Simulation summary

1. perovskite SrTiO3 with 5 Ca for Sr in 8 formula units, one quasi-random cell, stress-free: HSE06 on r2SCAN+rVV10 geometries (remark: not checked against measurements; the perovskite cell's tilts and polarity may come from its cation order) E − 0.375 E(perovskite SrTiO3) − 0.625 E(perovskite CaTiO3) 59.0 meV per formula unit